Q: What does DFT-LDA give for a (110) film of IrMnTaTi (roughly 9 angstroms thick) (remark: doubtful)?
A: The magnetic moment is 0.00 μB/atom.

Task: estimate the GGA-PBEsol result for Co₂IrTa₂ (space group P4/mbm, #127).
Answer: D(E) averaged from about 0.4 eV below to about 0.4 eV above E_F 0.862 states/eV per atom

Q: What does GGA-PBEsol give for Fe substituting for Ga (FeGa) in chalcopyrite AgGaS₂ (space group I4̄2d, #122) (1/8 substitution)?
A: The computed HOMO-LUMO gap is 0.165 eV.

Q: What does HSE12 give for Rb3KC4O4 (space group Amm2) (remark: doubtful: it includes the strain energy of another functional's geometry)?
A: The mixing enthalpy with respect to I4/mmm KCO and I4/mmm RbCO is 4.267 meV/atom.

Q: What does HSE give for a LaRu(112̄0) slab (space group P6₃/mmc, #194) (4.9 Å thick film)?
A: The D(E) averaged from about 0.2 eV below to about 0.2 eV above E_F is 0.599 states/eV per atom.

Q: What does HSE12s give for a F₆Fr₃Ir(110) slab (space group Fm3̄m, #225) (13.6 Å thick film) (remark: doubtful: the cells may differ in a second way, such as a distortion that only some of them made, so their differences needn't come from the stated change)?
A: The E_vac − E_CBM is 1.51 eV.

Q: What does HSE give for Pt substituting for Ni (PtNi) (next to 6 Al and 7 Ni) in Al₃Ni₅ (space group Cmmm, #65) (1/20 substitution)?
A: The D(E) averaged from about 0.4 eV below to about 0.4 eV above E_F is 0.293 states/eV per atom.

Q: What does r²SCAN give for a neutral native Ga interstitial (Gaᵢ) in Al₅As₄GaSb₂ (space group P2, #3) (24-site supercell)?
A: The computed widest DOS gap near the Fermi level E_F is 0.448 eV and the computed HOMO-LUMO gap is 0.000 eV.